Compound  Space group  Case  Functional  Remark  Result
Rh3Si  I4/mcm  (101) surface, 6.5 Å thick layer  r2SCAN  -  calculated band-gap energy 0.0 eV
In3Ga2AlAs6  Pmm2  Zn at the Ga position (ZnGa), sublattice concentration 1/4  HSE06  -  calculated largest eigenvalue gap in the neighborhood of the Fermi level 0.835 eV; calculated highest occupied to lowest unoccupied eigenvalue gap 0.000 eV
alpha-molybdenum diboride  P6/mmm  -  HSE06  -  D(E) averaged from about 0.4 eV below to about 0.4 eV above E_F 0.393 states/eV per atom
Nb4WGe3  I4/mcm  -  HSE06  -  D(E) averaged from about 0.4 eV below to about 0.4 eV above E_F 0.437 states/eV per atom
Hf4CN  I41md  (110) surface, 10.7 Å thick layer  HSE12s  -  calculated band-gap energy 0.0 eV
GaAl2P2As  Cm  neutral P-site vacancy (VP) (next to 3 Al and 1 Ga), 36 atoms per supercell  HSE06  -  calculated largest eigenvalue gap in the neighborhood of the Fermi level 1.635 eV; calculated highest occupied to lowest unoccupied eigenvalue gap 0.000 eV
Ba4Sc2TaSnO12  I4/mmm  -  r2SCAN  -  theoretical density 6.627 g/cm3; average nearest-neighbor distance 2.195 Å; a-axis length 5.841 Å; cell parameter along the c axis 16.61 Å; average distance d_avg from Sn to the 6 nearest atoms 2.083 Å; average distance d_avg from Ta to the 6 nearest atoms 1.998 Å
sodium acid fluoride  Pnnm  Mg at the Na position (MgNa), sublattice concentration 1/8  r2SCAN  -  a-axis length 4.660 Å; unit-cell parameter b 5.504 Å; cell parameter along the c axis 3.413 Å; average distance from the dopant site to its 6 nearest neighbors 2.022 Å; change in average atomic volume 2.026 %
lisiguangite (CuPtBiS3)  -  Cl at the S position (ClS) (next to 1 Cu and 2 Pt), sublattice concentration 1/24  r2SCAN  -  ΔE_sub 0.8 eV
SrPt2CuSi2  P-3m1  Pb at the Si position (PbSi), sublattice concentration 1/8  r2SCAN+SOC  -  D(E) averaged from about 0.4 eV below to about 0.4 eV above E_F 0.326 states/eV per atom
MoWS2Te2  P-6m2  Nb substituting for Mo, 1 in 4  LDA  doubtful: it includes the strain energy of another functional's geometry  ΔE_sub -0.5 eV
LaTi2AlO6  Pmc21  neutral O-site vacancy (VO) (site 3 of 4), vs. pure elements, 40 atoms/cell  r2SCAN  -  formation enthalpy 6.3 eV
fluorite-type CoSi2  Fm-3m  Ti substituting for Co, 1 in 8  PBEsol  -  ΔE_sub 1.8 eV
Al4PAs3  P-4m2  Be substituting for Al (next to 4 As), 1 in 16  HSE06  -  calculated largest eigenvalue gap in the neighborhood of the Fermi level 1.825 eV; calculated highest occupied to lowest unoccupied eigenvalue gap 0.000 eV
Co2Ni3  I4/mmm  -  EAM (force field)  -  elastic tensor component C44 115.0 GPa; ν_VRH 0.314; polycrystalline longitudinal elastic wave velocity v_l 5.635 km/s; S-wave velocity of the polycrystalline material 2.933 km/s; Debye temperature (elastic) 439.4 K
HgTl  Pm-3m  (110) surface, 10.6 Å film  r2SCAN  doubtful  electron work function 3.7 eV
Rb2AuCl  R-3m  (10-10) surface, 6.8 Å film  HSE06  -  ionization potential (IP) 4.4 eV
Mg3IrZn8  P3m1  neutral Zn-on-Mg antisite (ZnMg) (next to 3 Ir, 1 Mg and 12 Zn), vs. pure elements, 36 atoms/cell  r2SCAN  -  formation enthalpy 0.9 eV
ScAuGa  P-6m2  neutral Au-on-Ga antisite (AuGa), 36 atoms per supercell  r2SCAN  -  avg. 1NN radial relaxation around the defect (+ outward, − inward) 0.047 Å; greatest distance moved by any host atom 0.492 Å
Mg2CrMn3S8  R-3m  -  r2SCAN  -  D(E) averaged from about 0.4 eV below to about 0.4 eV above E_F 0.365 states/eV per atom; spin polarization around the Fermi energy 76.36 %; largest atomic spin magnetic moment 3.732 μ_B
Pd2AsTe  P21/c  (010) surface, 9.7 Å thick layer  r2SCAN  -  electron work function 5.0 eV
tantalum disulphide  -  As at the S position (AsS) in a sheet, sublattice concentration 1/24  HISS  doubtful: the cells may differ in a second way, such as a distortion that only some of them made, so their differences needn't come from the stated change  electron work function 5.7 eV
Ag2Te2S  C2/m  (010) surface, 4.2 Å film  r2SCAN  -  calculated direct gap E_g,dir 0.260 eV
LaAu5  P6/mmm  Zn at the Au position (ZnAu) (6-fold site), 10% Zn-doped  LDA  -  D(E) averaged from about 0.4 eV below to about 0.4 eV above E_F 0.572 states/eV per atom
cubic Laves phase NbCo2  -  Ti at the Co position (TiCo), sublattice concentration 1/16  r2SCAN  -  ΔE_sub -0.6 eV
Mn2Cr3GaS8  R-3m  Cu at the Mn position (CuMn), sublattice concentration 1/4  HSE12s  doubtful: the moment doesn't fit the electron count, so bands are partly filled on this k-mesh  calculated largest eigenvalue gap in the neighborhood of the Fermi level 1.630 eV; calculated highest occupied to lowest unoccupied eigenvalue gap 0.000 eV; total magnetization of the cell 3 μ_B; largest atomic spin magnetic moment 4.481 μ_B
Ti2WMoSe8  Imm2  -  rVV10  -  D(E) averaged from about 0.4 eV below to about 0.4 eV above E_F 0.345 states/eV per atom
Mg6CrMnO8  P4/mmm  neutral O-site vacancy (VO) (next to 4 Mg and 2 Mn), 32 atoms per supercell  HSE06  -  D(E) averaged from about 0.4 eV below to about 0.4 eV above E_F 0.048 states/eV per atom; spin polarization around the Fermi energy -54.00 %; total magnetization of the cell 17.7 μ_B; largest atomic spin magnetic moment 4.322 μ_B
VPt2SSe5  Cm  -  r2SCAN+D3(BJ)  -  magnetization M 0.1 μB/atom
Zr2BTe  P63/mmc  Br at the Te position (BrTe), 25% Br-doped  optB88-vdW  -  D(E) averaged from about 0.4 eV below to about 0.4 eV above E_F 0.430 states/eV per atom
Zn2Sn2BiAsSb2  P1  -  AM05  -  atomic volume 31 Å³ per atom
MgCd6ZnSe8  P-42m  Te at the Se position (TeSe) (next to 3 Cd and 1 Mg), sublattice concentration 1/16  HSE06  -  calculated largest eigenvalue gap in the neighborhood of the Fermi level 1.729 eV; calculated highest occupied to lowest unoccupied eigenvalue gap 1.729 eV